Relaxed structures from a DFT study of these cases:
- a Ga dangling bond (backed by three N) with added SH near the interface of Si3N4 on the polar faces of GaN
- a Ga dangling bond (backed by three N) near the interface of Si3N4 on the polar faces of GaN

They can include metastable forms and reference structures, such as a clean host or a free molecule. Learned potentials proposed many of the starting structures, and made any amorphous part.

A periodic cell (Ga75H21N146SSi50, charge +2), relaxed in r2SCAN:
293
Lattice="11.4786 0 0 -0.4415 11.4701 0 -0.2932 -0.2245 23.9293" pbc="T T T"
H 7.24 10.299 0.026
N 10.147 1.232 0.454
N 0.02 6.63 0.546
N 9.168 4.403 0.691
N 1.675 0.436 0.841
N 6.982 1.968 0.794
N 3.828 2.716 0.842
N 0.749 3.566 0.844
N 6.116 4.981 0.761
N 2.157 8.859 0.827
N 10.528 9.638 0.782
N 4.29 11.096 0.787
N 3.046 5.778 0.859
N 8.292 7.356 0.928
N 5.255 8.081 0.889
N 7.407 10.406 1.015
Ga 8.722 2.502 1.257
Ga 10.122 7.842 1.343
Ga 9.222 10.971 1.319
Ga 6.52 0.276 1.445
Ga 0.394 1.68 1.363
Ga 5.682 3.173 1.407
Ga 10.936 4.876 1.421
Ga 4.74 6.265 1.407
Ga 1.774 7.032 1.358
Ga 0.832 10.185 1.38
Ga 3.361 0.904 1.458
Ga 2.572 4.09 1.463
Ga 7.83 5.562 1.457
Ga 3.907 9.338 1.487
Ga 6.987 8.615 1.556
N 0.348 1.745 3.342
N 8.787 2.508 3.272
N 10.958 4.836 3.342
N 1.685 7.093 3.345
N 10.098 7.85 3.306
N 9.213 10.942 3.298
N 6.527 0.201 3.4
N 3.466 0.952 3.409
N 5.648 3.264 3.367
N 2.562 4.007 3.407
N 7.866 5.553 3.379
N 4.807 6.32 3.379
N 3.904 9.367 3.407
N 0.808 10.127 3.359
N 6.995 8.616 3.461
Ga 1.674 0.454 3.978
Ga 10.082 1.24 3.983
Ga 7.004 2 3.951
Ga 3.896 2.741 4.015
Ga 0.795 3.516 3.989
Ga 9.2 4.272 3.974
Ga 6.094 5.035 4.012
Ga 3.018 5.814 3.97
Ga -0.059 6.609 4.004
Ga 8.344 7.338 4.006
Ga 5.223 8.086 4.047
Ga 2.117 8.864 4.006
Ga 10.523 9.648 3.962
Ga 7.449 10.429 3.996
Ga 4.34 11.158 4.043
N 7.003 1.993 5.929
N 9.208 4.28 5.932
N 3.019 5.814 5.941
N 10.523 9.651 5.927
N 1.684 0.463 5.965
N 10.087 1.229 5.958
N 3.902 2.752 5.972
N 0.805 3.519 5.955
N 6.11 5.038 5.959
N -0.07 6.592 5.956
N 8.34 7.349 5.952
N 5.224 8.099 5.985
N 2.129 8.878 5.959
N 7.452 10.417 5.954
N 4.344 11.161 5.993
Ga 6.562 0.213 6.581
Ga 3.454 0.973 6.588
Ga 0.372 1.741 6.596
Ga 8.755 2.501 6.572
Ga 5.674 3.252 6.578
Ga 2.579 4.035 6.572
Ga 10.97 4.803 6.567
Ga 7.878 5.561 6.551
Ga 4.782 6.306 6.585
Ga 1.708 7.091 6.577
Ga 10.097 7.882 6.585
Ga 7 8.627 6.56
Ga 3.892 9.371 6.592
Ga 0.805 10.145 6.587
Ga 9.213 10.912 6.588
N 8.754 2.504 8.54
N 5.671 3.246 8.541
N 2.585 4.034 8.546
N 10.982 4.811 8.53
N 7.879 5.574 8.494
N 4.789 6.297 8.54
N 1.715 7.096 8.529
N 10.106 7.913 8.544
N 6.996 8.629 8.511
N 3.892 9.358 8.541
N 6.558 0.199 8.553
N 3.467 0.979 8.558
N 0.383 1.743 8.608
N 0.817 10.14 8.571
N 9.218 10.912 8.562
Ga 9.198 4.312 9.112
Ga 6.129 5.029 9.143
Ga -0.057 6.618 9.126
Ga 8.332 7.361 9.109
Ga 5.237 8.087 9.127
Ga 4.336 11.135 9.133
Ga 1.727 0.433 9.17
Ga 10.062 1.226 9.152
Ga 6.987 1.983 9.18
Ga 3.905 2.769 9.184
Ga 0.833 3.559 9.168
Ga 3.018 5.819 9.178
Ga 2.14 8.86 9.205
Ga 7.447 10.392 9.166
Ga 10.546 9.68 9.26
N 9.195 4.345 11.042
N 8.348 7.384 11.03
N 6.142 4.997 11.099
N 3.005 5.821 11.134
N -0.059 6.647 11.054
N 5.248 8.053 11.072
N 7.451 10.386 11.137
N 4.3 11.079 11.086
N 1.748 0.425 11.186
N 10.067 1.24 11.156
N 6.996 1.957 11.162
N 3.9 2.778 11.172
N 0.829 3.562 11.222
N 2.151 8.839 11.179
N 10.562 9.749 11.313
Ga 0.372 1.737 11.491
Ga 10.937 4.896 11.646
Ga 6.506 0.135 11.7
Ga 3.559 0.966 11.72
Ga 8.764 2.583 11.693
Ga 7.868 5.635 11.705
Ga 4.803 6.261 11.696
Ga 10.086 7.901 11.73
Ga 6.999 8.586 11.702
Ga 5.691 3.242 11.785
Ga 1.67 7.057 11.817
Ga 3.94 9.274 11.755
Ga 2.609 4.094 11.887
Ga 9.127 10.976 11.872
Ga 0.919 10.08 11.98
H 4.169 1.208 13.427
N 8.99 2.946 13.543
N 5.675 11.333 13.512
N 10.776 5.213 13.585
N 8.071 5.776 13.623
N 4.953 6.098 13.602
N 9.988 7.832 13.632
N 6.967 8.267 13.592
N 1.402 7.09 13.746
S 1.556 1.187 13.75
H 2.282 2.401 13.754
N 5.587 3.176 13.845
N 2.907 4.195 13.802
N 4.037 8.668 13.753
N 9.03 -0.02 13.925
H -0.02 4.572 14.002
N 1.518 9.758 14
H 6.541 3.43 14.12
Si 9.137 4.577 14.081
H 4.249 9.605 14.134
Si 8.389 7.418 14.152
Si 5.477 7.598 14.197
Si 4.545 4.626 14.346
Si -0.231 6.843 14.273
Si 5.509 1.25 14.436
H 0.293 2.812 14.439
Si 2.382 8.293 14.499
H 9.314 10.946 14.469
Si 6.951 11.132 14.605
Si 8.775 1.707 14.681
N 7.195 1.347 15.191
N 0.486 3.438 15.212
Si 2.128 3.936 15.32
Si 0.852 10.472 15.32
N 1.525 0.783 15.437
N 9.145 4.338 15.752
N 10.658 10.634 15.753
N 4.646 0.396 15.883
N 10.019 1.845 15.916
N 3.304 2.704 15.851
N 5.678 7.633 15.908
N 8.461 7.851 15.862
N 6.599 10.157 15.937
N -0.4 6.794 16.024
N 4.662 4.807 16.076
Si 10.538 3.48 16.219
N 2.777 8.048 16.197
Si 3.105 1.132 16.332
Si 11.196 0.777 16.38
H 8.958 5.13 16.354
N 1.93 5.268 16.423
Si 7.028 8.567 16.455
Si 9.79 7.583 16.916
Si 4.368 7.911 16.915
Si 5.286 10.841 16.927
H 6.373 2.018 17.03
Si 4.51 3.322 16.972
N 1.314 10.108 16.955
Si 3.433 5.384 17.224
Si 0.467 5.756 17.179
Si -0.349 10.203 17.395
N 4.253 9.56 17.543
N 11.033 4.209 17.643
Si 2.525 9.165 17.638
N 5.651 2.317 17.692
H 6.801 6.037 17.842
N 2.539 1.318 17.915
N 10.31 8.908 17.974
N -0.184 0.33 18.05
N 9.383 6.437 18.106
N 4.059 6.683 18.111
N 6.844 0.111 18.175
N 3.465 3.974 18.185
N 7.075 8.752 18.165
H 2.157 0.54 18.43
N 0.585 6.744 18.606
H 8.662 2.147 18.797
Si 7.91 5.987 18.808
Si 2.643 2.714 18.941
Si 7.353 10.347 18.894
N 9.614 2.201 19.147
Si 10.032 3.883 19.09
Si 5.884 1.26 19.153
N 8.336 4.421 19.347
N 2.091 8.843 19.345
Si 10.549 6.505 19.399
Si 10.315 0.687 19.496
N 8.96 10.662 19.522
Si 6.487 8.114 19.738
Si 10.085 9.283 19.685
Si 4.266 6.266 19.846
N 4.953 -0.087 19.945
N 1.279 3.013 19.969
Si 1.591 7.256 19.96
N 3.81 2.269 20.091
N 10.915 4.971 20.096
N 5.408 4.886 20.159
N 2.552 5.846 20.273
N 7.479 6.848 20.262
N 9.877 7.759 20.343
N 4.876 7.914 20.283
N 6.622 9.745 20.328
N 6.385 2.464 20.353
Si 7.095 4.031 20.447
N 2.124 0.309 20.503
Si 1.111 4.642 20.629
N -0.043 9.884 20.609
Si 1.704 10.053 20.606
Si 4.875 3.351 20.748
Si 3.761 0.721 20.804
Si 4.764 9.725 20.817
Si 1.115 1.586 21.071
H -0.399 10.694 21.135
N 10.974 0.921 21.166
Si 8.671 7.359 21.495
H 0.152 8.222 21.534
N 0.693 7.359 21.568
N 3.12 9.872 21.687
Si 7.242 10.091 21.931
N 8.346 0.284 22.153
N 7.344 4.291 22.178
N 0.763 4.822 22.333
N 8.186 8.742 22.33
N 4.495 3.627 22.403
N 9.53 6.016 22.373
N 5.511 10.144 22.41
H 7.543 0.824 22.5
N 4.062 0.935 22.473
Si 9.781 1.256 22.535
N 1.662 2.295 22.543
N 10.105 3.028 22.526
H 5.471 6.11 22.555
Si -0.178 6.229 22.662
Si 8.951 4.387 22.847
Si 5.766 4.715 22.944
Si 4.037 10.826 22.972
Si 3.414 2.401 23.053
Si 0.365 3.346 23.054
H 1.923 8.633 23.734
H 10.164 9.4 23.69
H 7.939 7.285 23.848
H 5.002 7.911 23.798

A periodic cell (Ga75H21N146SSi50, charge +2), relaxed in r2SCAN:
293
Lattice="11.4786 0 0 -0.4415 11.4701 0 -0.2932 -0.2245 23.9293" pbc="T T T"
H 7.233 10.313 0.028
N 10.142 1.233 0.458
N 0.016 6.631 0.546
N 9.164 4.404 0.692
N 1.67 0.439 0.845
N 6.977 1.971 0.797
N 3.823 2.718 0.842
N 0.744 3.567 0.845
N 6.111 4.983 0.758
N 2.152 8.864 0.829
N 10.524 9.641 0.784
N 4.286 11.099 0.789
N 3.041 5.781 0.861
N 8.287 7.359 0.928
N 5.25 8.085 0.889
N 7.403 10.41 1.017
Ga 8.718 2.505 1.258
Ga 10.118 7.845 1.343
Ga 9.217 10.974 1.323
Ga 6.515 0.28 1.449
Ga 0.389 1.683 1.367
Ga 5.677 3.177 1.406
Ga 10.932 4.879 1.421
Ga 4.736 6.269 1.405
Ga 1.77 7.036 1.358
Ga 0.827 10.188 1.384
Ga 3.356 0.907 1.46
Ga 2.568 4.093 1.463
Ga 7.825 5.566 1.455
Ga 3.903 9.341 1.49
Ga 6.982 8.619 1.556
N 0.344 1.751 3.346
N 8.783 2.513 3.275
N 10.954 4.842 3.342
N 1.681 7.1 3.345
N 10.093 7.857 3.307
N 9.209 10.947 3.302
N 6.522 0.206 3.403
N 3.461 0.957 3.411
N 5.643 3.27 3.367
N 2.558 4.013 3.408
N 7.861 5.559 3.377
N 4.804 6.327 3.378
N 3.899 9.372 3.41
N 0.804 10.134 3.363
N 6.99 8.622 3.461
Ga 1.669 0.459 3.982
Ga 10.078 1.247 3.987
Ga 6.999 2.006 3.952
Ga 3.891 2.746 4.016
Ga 0.791 3.522 3.99
Ga 9.195 4.279 3.973
Ga 6.089 5.041 4.011
Ga 3.014 5.82 3.967
Ga -0.063 6.615 4.003
Ga 8.339 7.344 4.005
Ga 5.218 8.091 4.047
Ga 2.112 8.87 4.009
Ga 10.519 9.654 3.964
Ga 7.443 10.435 3.998
Ga 4.334 11.164 4.046
N 6.998 2 5.929
N 9.202 4.289 5.929
N 3.016 5.824 5.938
N 10.52 9.659 5.931
N 1.679 0.472 5.972
N 10.084 1.238 5.964
N 3.898 2.758 5.972
N 0.8 3.527 5.959
N 6.106 5.047 5.958
N -0.074 6.602 5.955
N 8.336 7.357 5.952
N 5.22 8.108 5.986
N 2.124 8.887 5.964
N 7.447 10.426 5.956
N 4.338 11.17 5.997
Ga 6.556 0.221 6.583
Ga 3.449 0.981 6.593
Ga 0.369 1.75 6.601
Ga 8.749 2.511 6.57
Ga 5.669 3.26 6.578
Ga 2.579 4.045 6.569
Ga 10.963 4.814 6.563
Ga 7.873 5.57 6.55
Ga 4.777 6.315 6.586
Ga 1.705 7.098 6.578
Ga 10.092 7.89 6.585
Ga 6.996 8.635 6.561
Ga 3.889 9.38 6.595
Ga 0.801 10.154 6.593
Ga 9.207 10.919 6.589
N 8.746 2.517 8.537
N 5.665 3.255 8.54
N 2.588 4.047 8.538
N 10.974 4.828 8.524
N 7.874 5.584 8.494
N 4.787 6.307 8.541
N 1.713 7.104 8.53
N 10.101 7.925 8.544
N 6.993 8.639 8.512
N 3.889 9.368 8.544
N 6.55 0.209 8.555
N 3.458 0.988 8.566
N 0.38 1.757 8.63
N 0.814 10.152 8.583
N 9.211 10.921 8.564
Ga 10.047 1.236 9.145
Ga 9.194 4.324 9.113
Ga 6.126 5.038 9.143
Ga -0.06 6.632 9.126
Ga 8.329 7.37 9.111
Ga 5.235 8.097 9.13
Ga 4.328 11.146 9.143
Ga 1.726 0.441 9.185
Ga 6.98 1.994 9.18
Ga 3.9 2.78 9.191
Ga 0.836 3.592 9.154
Ga 3.018 5.828 9.185
Ga 2.14 8.866 9.207
Ga 7.438 10.402 9.167
Ga 10.54 9.689 9.261
N 9.193 4.357 11.042
N 8.346 7.395 11.031
N 6.142 5.005 11.098
N 3.008 5.822 11.137
N -0.06 6.665 11.053
N 5.248 8.064 11.074
N 7.442 10.4 11.139
N 4.286 11.094 11.092
N 1.734 0.443 11.24
N 10.062 1.255 11.151
N 6.993 1.969 11.159
N 3.897 2.787 11.167
N 0.834 3.605 11.198
N 2.155 8.84 11.181
N 10.559 9.761 11.318
Ga 0.371 1.793 11.4
Ga 10.933 4.915 11.644
Ga 6.494 0.15 11.699
Ga 8.758 2.596 11.694
Ga 7.864 5.646 11.709
Ga 4.801 6.27 11.699
Ga 10.083 7.91 11.734
Ga 6.998 8.597 11.704
Ga 3.555 0.988 11.765
Ga 5.683 3.25 11.781
Ga 1.675 7.054 11.82
Ga 3.942 9.286 11.76
Ga 2.614 4.09 11.919
Ga 9.119 10.99 11.866
Ga 0.923 10.068 11.977
H 4.077 1.204 13.429
N 6.098 -0.101 13.513
H 0.404 0.291 13.524
N 8.984 2.951 13.544
N 10.775 5.221 13.581
N 8.076 5.787 13.625
N 4.989 6.108 13.598
N 9.993 7.843 13.635
N 6.976 8.287 13.596
N 1.4 7.097 13.746
S 1.421 1.149 13.77
N 5.572 3.166 13.844
N 2.919 4.267 13.802
N 4.043 8.671 13.757
N 9.019 -0.014 13.928
H -0.019 4.58 13.997
N 1.533 9.754 14.02
H 6.529 3.413 14.117
Si 9.139 4.584 14.082
H 4.244 9.607 14.144
Si 8.394 7.429 14.155
Si 5.489 7.608 14.198
Si 4.539 4.649 14.343
Si -0.23 6.848 14.275
H 0.306 2.83 14.411
Si 5.505 1.274 14.456
Si 2.389 8.287 14.506
H 9.287 10.938 14.479
Si 6.936 11.145 14.605
Si 8.773 1.715 14.689
N 7.192 1.357 15.204
N 0.492 3.449 15.191
Si 2.138 3.933 15.281
Si 0.855 10.447 15.346
N 1.479 0.771 15.469
N 3.303 2.701 15.829
N 9.154 4.333 15.75
N 10.652 10.613 15.764
N 4.633 0.399 15.882
N 10.031 1.84 15.91
N 5.682 7.636 15.91
N 8.463 7.859 15.865
N 6.589 10.162 15.933
N -0.4 6.794 16.026
N 4.666 4.807 16.076
Si 10.553 3.476 16.208
N 2.781 8.041 16.203
Si 3.087 1.139 16.319
Si 11.195 0.763 16.392
H 8.966 5.118 16.361
N 1.93 5.259 16.414
Si 7.029 8.574 16.456
Si 9.79 7.579 16.919
Si 4.371 7.905 16.917
Si 5.277 10.841 16.929
H 6.374 2.021 17.037
Si 4.505 3.319 16.962
N 1.31 10.091 16.977
Si 3.429 5.38 17.217
Si 0.474 5.749 17.175
Si -0.355 10.192 17.411
N 4.251 9.557 17.546
N 11.038 4.2 17.639
Si 2.527 9.152 17.649
N 5.644 2.315 17.691
H 6.799 6.035 17.84
N 2.532 1.317 17.908
N 10.302 8.899 17.985
N -0.189 0.32 18.06
N 9.381 6.429 18.104
N 4.057 6.677 18.111
N 6.836 0.11 18.177
N 3.461 3.968 18.177
N 7.072 8.755 18.165
H 2.153 0.537 18.421
N 0.586 6.737 18.605
H 8.656 2.142 18.804
Si 7.907 5.981 18.807
Si 2.64 2.71 18.935
Si 7.346 10.347 18.898
N 9.611 2.195 19.148
Si 10.032 3.877 19.084
Si 5.873 1.259 19.153
N 8.333 4.415 19.345
Si 10.548 6.499 19.396
N 2.092 8.834 19.355
Si 10.309 0.681 19.502
N 8.953 10.657 19.53
Si 6.483 8.111 19.738
Si 10.078 9.276 19.695
Si 4.264 6.261 19.845
N 4.948 -0.094 19.947
N 1.28 3.007 19.97
Si 1.589 7.247 19.963
N 3.81 2.262 20.083
N 10.913 4.964 20.094
N 5.406 4.881 20.158
N 2.551 5.838 20.274
N 7.476 6.844 20.26
N 9.876 7.749 20.346
N 4.873 7.909 20.284
N 6.616 9.741 20.331
N 6.382 2.459 20.354
Si 7.092 4.026 20.445
N 2.119 0.304 20.503
Si 1.109 4.636 20.628
N -0.048 9.878 20.616
Si 1.7 10.047 20.612
Si 4.872 3.347 20.746
Si 3.756 0.716 20.803
Si 4.76 9.72 20.82
Si 1.112 1.582 21.072
H -0.402 10.69 21.139
N 10.97 0.917 21.17
Si 8.667 7.351 21.495
H 0.151 8.217 21.535
N 0.691 7.353 21.57
N 3.116 9.868 21.693
Si 7.238 10.086 21.933
N 8.343 0.279 22.158
N 7.34 4.288 22.177
N 0.759 4.818 22.332
N 8.183 8.737 22.329
N 4.49 3.624 22.4
N 9.526 6.011 22.374
N 5.508 10.14 22.414
H 7.54 0.82 22.502
N 4.058 0.933 22.472
Si 9.778 1.253 22.538
N 1.657 2.291 22.545
N 10.101 3.024 22.529
H 5.467 6.109 22.551
Si -0.182 6.225 22.662
Si 8.946 4.384 22.847
Si 5.761 4.714 22.94
Si 4.034 10.825 22.974
Si 3.409 2.4 23.053
Si 0.36 3.343 23.054
H 1.919 8.639 23.737
H 10.16 9.405 23.692
H 7.936 7.292 23.848
H 4.996 7.918 23.799

A periodic cell (Ga75H21N146SSi50), relaxed in r2SCAN:
293
Lattice="11.4786 0 0 -0.4415 11.4701 0 -0.2932 -0.2245 23.9293" pbc="T T T"
H 7.237 10.294 0.017
N 10.16 1.226 0.447
N 0.032 6.624 0.546
N 9.184 4.398 0.691
N 1.688 0.428 0.833
N 6.995 1.962 0.787
N 3.84 2.71 0.844
N 0.762 3.561 0.842
N 6.137 4.981 0.77
N 2.171 8.851 0.815
N 10.54 9.63 0.768
N 4.305 11.085 0.786
N 3.062 5.773 0.853
N 8.305 7.352 0.92
N 5.267 8.073 0.881
N 7.418 10.399 1.004
Ga 8.738 2.495 1.248
Ga 10.134 7.835 1.336
Ga 9.233 10.965 1.304
Ga 6.532 0.271 1.436
Ga 3.374 0.896 1.447
Ga 0.406 1.673 1.354
Ga 5.695 3.169 1.398
Ga 10.951 4.872 1.417
Ga 4.755 6.259 1.406
Ga 1.788 7.025 1.351
Ga 0.845 10.176 1.367
Ga 2.585 4.085 1.457
Ga 7.849 5.56 1.458
Ga 6.998 8.609 1.548
Ga 3.92 9.329 1.48
N 0.359 1.738 3.328
N 8.797 2.503 3.26
N 10.97 4.832 3.333
N 1.696 7.085 3.334
N 10.106 7.842 3.296
N 0.82 10.116 3.342
N 9.222 10.934 3.281
N 6.537 0.194 3.386
N 3.479 0.943 3.395
N 5.659 3.261 3.355
N 2.573 4.003 3.397
N 7.876 5.55 3.374
N 4.819 6.315 3.375
N 3.915 9.357 3.397
N 7.004 8.608 3.451
Ga 7.011 1.993 3.942
Ga 10.533 9.641 3.95
Ga 1.686 0.444 3.966
Ga 10.092 1.233 3.972
Ga 3.907 2.734 4.005
Ga 0.806 3.509 3.98
Ga 9.211 4.269 3.965
Ga 6.104 5.029 4.011
Ga 3.029 5.808 3.969
Ga -0.047 6.603 4
Ga 8.353 7.334 4.008
Ga 5.234 8.079 4.049
Ga 2.129 8.855 4
Ga 7.457 10.423 3.988
Ga 4.351 11.149 4.035
N 1.696 0.451 5.938
N 10.091 1.222 5.935
N 7.003 1.984 5.909
N 0.813 3.516 5.935
N 9.214 4.282 5.911
N 3.029 5.809 5.931
N -0.06 6.586 5.945
N 8.345 7.345 5.948
N 2.142 8.866 5.945
N 10.53 9.639 5.904
N 7.454 10.409 5.936
N 3.911 2.746 5.95
N 6.118 5.033 5.952
N 5.234 8.093 5.983
N 4.356 11.149 5.976
Ga 8.755 2.501 6.546
Ga 6.568 0.205 6.583
Ga 3.467 0.965 6.575
Ga 0.385 1.732 6.581
Ga 5.678 3.244 6.577
Ga 2.59 4.027 6.567
Ga 10.977 4.795 6.561
Ga 7.885 5.555 6.555
Ga 4.789 6.3 6.593
Ga 1.718 7.083 6.581
Ga 10.105 7.875 6.585
Ga 7.008 8.626 6.571
Ga 3.9 9.367 6.599
Ga 0.813 10.133 6.573
Ga 9.217 10.899 6.573
N 6.565 0.193 8.546
N 3.487 0.97 8.519
N 8.739 2.518 8.487
N 5.671 3.241 8.529
N 2.598 4.027 8.521
N 10.984 4.803 8.511
N 7.881 5.57 8.493
N 4.795 6.292 8.541
N 1.724 7.083 8.525
N 10.11 7.9 8.533
N 7.002 8.631 8.517
N 3.898 9.355 8.539
N 0.821 10.117 8.53
N 9.216 10.891 8.525
N 0.397 1.731 8.558
Ga 1.751 0.407 9.148
Ga 10.052 1.228 9.08
Ga 9.204 4.302 9.113
Ga -0.051 6.606 9.128
Ga 8.338 7.356 9.117
Ga 5.241 8.085 9.139
Ga 6.991 1.98 9.173
Ga 3.903 2.751 9.192
Ga 0.846 3.55 9.153
Ga 6.132 5.019 9.152
Ga 3.023 5.802 9.194
Ga 2.141 8.855 9.212
Ga 7.455 10.399 9.192
Ga 4.339 11.138 9.161
Ga 10.554 9.675 9.252
N 10.022 1.266 10.992
N 9.199 4.337 11.046
N -0.055 6.633 11.05
N 8.349 7.376 11.033
N 1.783 0.384 11.082
N 6.987 1.963 11.147
N 3.896 2.757 11.148
N 6.145 4.984 11.106
N 3.011 5.801 11.143
N 5.257 8.049 11.076
N 4.306 11.088 11.095
N 0.85 3.567 11.15
N 2.149 8.833 11.174
N 7.459 10.407 11.171
N 10.566 9.732 11.274
Ga 0.411 1.712 11.416
Ga 10.964 4.867 11.636
Ga 6.489 0.158 11.732
Ga 8.762 2.561 11.672
Ga 7.874 5.623 11.714
Ga 4.803 6.254 11.704
Ga 10.097 7.898 11.726
Ga 7.012 8.596 11.708
Ga 3.937 9.283 11.745
Ga 3.49 0.951 11.814
Ga 5.661 3.216 11.768
Ga 1.679 7.052 11.816
Ga 9.193 11.032 11.85
Ga 2.613 4.049 11.919
Ga 0.922 10.121 11.985
S 0.126 0.991 13.44
H 3.601 1.069 13.395
H 10.5 1.763 13.397
N 6.062 0.03 13.566
N 8.95 2.897 13.566
N 10.809 5.163 13.582
N 8.092 5.747 13.633
N 5.004 6.089 13.603
N 9.999 7.793 13.625
N 6.983 8.257 13.594
N 1.403 7.116 13.74
N 4.058 8.674 13.743
N 2.934 4.253 13.811
N 5.555 3.124 13.868
N 8.944 -0.021 13.998
H 0 4.499 14.004
N 1.553 9.809 13.988
H 6.527 3.374 14.088
Si 9.163 4.542 14.081
H 4.259 9.611 14.127
Si 8.402 7.398 14.153
Si 5.492 7.596 14.198
Si -0.213 6.817 14.27
Si 4.54 4.64 14.362
H 0.487 2.599 14.537
Si 2.381 8.33 14.489
H 9.246 10.93 14.511
Si 5.579 1.341 14.625
Si 6.901 11.165 14.65
Si 8.791 1.691 14.794
N 0.551 3.376 15.208
N 7.209 1.377 15.341
Si 2.174 3.881 15.294
Si 0.88 10.555 15.314
N 1.548 0.733 15.694
N 9.204 4.3 15.748
N 10.651 10.615 15.753
N 4.651 0.436 15.945
N 3.374 2.707 15.87
N 5.697 7.623 15.911
N 8.468 7.844 15.861
N 6.553 10.148 15.944
N 10.066 1.813 16.001
N -0.393 6.767 16.023
N 4.697 4.817 16.095
Si 10.607 3.434 16.212
N 2.817 8.01 16.171
Si -0.116 0.77 16.361
Si 3.043 1.153 16.363
H 9.02 5.087 16.356
N 1.949 5.237 16.417
Si 7.035 8.567 16.451
Si 9.799 7.566 16.911
Si 4.379 7.903 16.907
N 1.26 9.926 16.936
Si 4.539 3.33 17.003
Si 5.256 10.835 16.952
H 6.413 2.039 17.083
Si 3.442 5.381 17.218
Si 0.494 5.733 17.17
Si -0.37 10.159 17.358
N 11.06 4.197 17.642
Si 2.509 9.114 17.635
N 4.242 9.544 17.559
N 5.694 2.348 17.745
H 6.806 6.02 17.849
N 2.636 1.335 18.009
N 10.275 8.884 17.98
N -0.13 0.282 18.078
N 9.391 6.412 18.099
N 4.065 6.681 18.117
N 6.855 0.097 18.191
N 3.498 3.99 18.218
N 7.084 8.745 18.165
H 2.016 0.625 18.372
N 0.602 6.729 18.605
H 8.76 2.112 18.658
Si 7.923 5.968 18.806
Si 7.371 10.336 18.898
Si 2.674 2.73 18.978
Si 10.06 3.863 19.082
Si 5.925 1.255 19.17
N 9.642 2.181 19.162
N 8.352 4.403 19.348
Si 10.561 6.493 19.384
N 2.111 8.819 19.372
Si 10.357 0.659 19.467
N 8.969 10.647 19.543
Si 6.496 8.102 19.732
Si 10.1 9.27 19.68
Si 4.274 6.257 19.841
N 4.975 -0.071 19.967
N 1.278 3.01 19.98
Si 1.601 7.244 19.967
N 10.921 4.964 20.099
N 3.787 2.309 20.185
N 5.429 4.885 20.183
N 2.563 5.836 20.289
N 7.495 6.839 20.259
N 9.898 7.742 20.344
N 4.891 7.902 20.292
N 6.63 9.732 20.33
N 6.396 2.455 20.388
Si 7.115 4.019 20.449
N 2.14 0.297 20.542
Si 1.117 4.636 20.629
N -0.031 9.863 20.629
Si 1.717 10.043 20.61
Si 3.772 0.733 20.814
Si 4.899 3.357 20.785
Si 4.778 9.719 20.819
Si 1.128 1.579 21.075
H -0.387 10.679 21.143
N 10.989 0.911 21.17
Si 8.688 7.349 21.486
H 0.169 8.219 21.541
N 0.706 7.351 21.583
N 3.141 9.859 21.697
Si 7.259 10.08 21.925
N 8.361 0.271 22.159
N 7.366 4.288 22.184
N 0.772 4.817 22.337
N 8.201 8.729 22.329
N 4.526 3.633 22.44
N 9.542 6.01 22.379
N 5.532 10.135 22.417
H 7.56 0.807 22.517
N 4.082 0.929 22.489
Si 9.8 1.246 22.515
N 10.12 3.021 22.528
N 1.677 2.292 22.551
H 5.508 6.118 22.57
Si -0.167 6.224 22.659
Si 8.97 4.382 22.845
Si 5.794 4.721 22.952
Si 4.054 10.817 22.969
Si 3.431 2.399 23.053
Si 0.379 3.34 23.051
H 1.94 8.622 23.722
H 10.172 9.388 23.677
H 7.954 7.282 23.839
H 5.012 7.903 23.79
